Calculated properties

Q: What does mBJ give for tetragonal HfO2 (remark: doubtful)?
A: The hole mass (harmonic mean over directions) is 1.488 m_e.

Task: estimate the DFT (PBEsol) result for Li2H6SeSO10 [P1, no. 1] ((010) plane strained biaxially by +1.6%, remaining dimensions unchanged) (remark: doubtful).
Answer: hole mass (harmonic mean over directions) 4.825 m_e

Q: What does GLLB-SC give for Zn3MgO4 [P3m1, no. 156]?
A: The hole mass (harmonic mean over directions) is 0.762 m_e.

Q: What does DFT (PBE) give for TiGeSi2N4O2 [P1, no. 1] (uniaxial strain ∥ [010]: +1%)?
A: The hole mass (harmonic mean over directions) is 2.701 m_e, the energy relative to the unstrained cell is 0.582 meV/atom and the uniaxial stress, positive in tension is 1.456 GPa.

Q: What does DFT-LDA give for Ge3Si3N8 [P-6, no. 174] (remark: doubtful)?
A: The hole mass (harmonic mean over directions) is 3.986 m_e.

Task: estimate the PBE+D3(BJ) result for calcite LuBO3 ((0001) plane strained biaxially by +2%, remaining dimensions unchanged).
Answer: hole mass (harmonic mean over directions) 1.395 m_e, energy relative to the unstrained cell 11.23 meV/atom and mean in-plane stress, positive in tension 7.513 GPa

Task: estimate the DFT (PBEsol) result for W2InLiO8 [P2, no. 3] (remark: doubtful).
Answer: hole mass (harmonic mean over directions) 2.646 m_e

Q: What does DFT (r2SCAN) give for Ti2SrCaO6 [P4/mmm, no. 123] (at 6 gigapascals) (remark: doubtful)?
A: The hole mass (harmonic mean over directions) is 1.129 m_e.

Task: estimate the DFT (PBE) result for AlBiSc2O6 [R3, no. 146].
Answer: hole mass (harmonic mean over directions) 2.715 m_e

Task: estimate the WC result for KLiNb2O6 [R3] (remark: doubtful).
Answer: hole mass (harmonic mean over directions) 5.046 m_e

Q: What does DFT-LDA give for Nb2Pb2O7 [Fd-3m, no. 227] (ε_biax = -2.4% in the (001) plane) (remark: doubtful)?
A: The hole mass (harmonic mean over directions) is 1.489 m_e.

Task: estimate the DFT (r2SCAN) result for Na2MgC2O6 [R-3] (remark: doubtful).
Answer: hole mass (harmonic mean over directions) 6.715 m_e

Task: estimate the rSCAN result for a free-standing 2D crystal of CdBr2 (remark: doubtful).
Answer: hole mass (harmonic mean over directions) 0.945 m_e

Task: estimate the r2SCAN+D3(BJ) result for CaSrBr4 [P4/nmm, no. 129].
Answer: hole mass (harmonic mean over directions) 1.415 m_e

Q: What does DFT (PBE) give for LiSbO3 [R-3, no. 148] ((11-20) plane strained biaxially by -4.5%, remaining dimensions unchanged) (remark: doubtful)?
A: The hole mass (harmonic mean over directions) is 2.656 m_e.

Q: What does DFT (PBEsol) give for Al2YLaO6 [Imm2, no. 44] (remark: doubtful)?
A: The hole mass (harmonic mean over directions) is 0.996 m_e.

Task: estimate the DFT (r2SCAN) result for PtCs2I3F3 [Fmm2, no. 42] (remark: doubtful).
Answer: hole mass (harmonic mean over directions) 0.657 m_e

Q: What does DFT (PBE) give for cubic perovskite CsCaBr3 [Pm-3m] (remark: doubtful)?
A: The hole mass (harmonic mean over directions) is 1.443 m_e.

Task: estimate the PBE+D3(BJ) result for Bi2Sb2Se3Te3 [R3m] (+1% uniaxial strain along [1-100]) (remark: doubtful: the gap is so narrow that the bands may be inverted).
Answer: hole mass (harmonic mean over directions) 0.119 m_e

Task: estimate the mBJ result for high-temperature Ru2Ge3 (ε_biax = -0.75% in the (001) plane).
Answer: hole mass (harmonic mean over directions) 0.247 m_e

Task: estimate the DFT (PBE) result for NbTaK2O6 [R3m, no. 160] (remark: doubtful).
Answer: hole mass (harmonic mean over directions) 1.457 m_e

Task: estimate the DFT (PBEsol) result for PbS2O5 [P21/c, no. 14].
Answer: hole mass (harmonic mean over directions) 1.528 m_e

Task: estimate the DFT (PBEsol) result for Zn3Hg2S4Se [R3m, no. 160].
Answer: hole mass (harmonic mean over directions) 0.173 m_e

Q: What does DFT (PBEsol) give for Zn3TeO6 [R3, no. 146] (remark: doubtful)?
A: The hole mass (harmonic mean over directions) is 1.870 m_e.